Calculated properties

| compound | space group | functional | result |
|---|---|---|---|
| cubic Co<sub>2</sub>PtTe<sub>4</sub> | Fd-3m | HSE06 | computed band gap 0.00 eV |
| hexagonal Pd<sub>6</sub>AuIn | P-6m2 | r2SCAN | bare conduction-electron plasma energy E<sub>p</sub> 4.59 eV; smallest eigenvalue of the unscreened plasma frequency tensor 3.97 eV; localised surface plasmon Q factor (−ε<sub>1</sub>/ε<sub>2</sub>) for 633 nm light 0.50; absorptance averaged over the solar spectrum in the opaque limit 35 %; luminous transmittance of a 10 nm thick film 28 %; hyperbolic window width 0.00 eV |